Calculations on a surface O atom (bonded to H and 2 Hf, and to Hf of the adsorbate; 0.2 Å above the adsorbate-free surface's top heavy atom) beside the adsorbed product of the step O-HfCl3* + H2O → O-HfCl2(OH)* + HCl (earlier: HfCl4 binds at O-H and loses Cl as HCl) on hydroxylated monoclinic HfO<sub>2</sub>(001) surface (7.6 bridging OH/nm²) (surface concentration Γ = 0.95 nm⁻²) with r²SCAN ΔSCF on r²SCAN+rVV10 geometries (remark: its lab check passed, but had no case like this; the product may have lower forms) yield an O 1s core-level binding energy (CLBE, from the surface's pre-adsorption vacuum level, aligned to one measured peak) of 537.29 eV, an O 1s CLS relative to the substrate component of 1.98 eV, an O 1s XPS shift due to initial-state effects, measured from the substrate's own peak of 1.05 eV and an O 1s core-level shift from the substrate line (final-state part only) of 0.93 eV.